Simulation summary

hexagonal dysprosium indate, neutral oxygen vacancy (V_O)
functional: r2SCAN meta-GGA
remark: 4f moments left out
net magnetic moment of the vacancy supercell relative to the pristine supercell: 0.00 μB

HgBeSe₂ (space group No. 122), neutral selenium vacancy (V_Se)
functional: r²SCAN+rVV10
net magnetic moment of the vacancy supercell relative to the pristine supercell: 0.00 μB

Mn3Fe3Ga2 (space group Pmmm), neutral Fe vacancy
functional: r2SCAN meta-GGA
net magnetic moment of the vacancy supercell relative to the pristine supercell: 2.7 μB

ilmenite-type NiMnO₃ (space group No. 148), neutral oxygen vacancy (V_O)
functional: r2SCAN meta-GGA
net magnetic moment of the vacancy supercell relative to the pristine supercell: 2 μB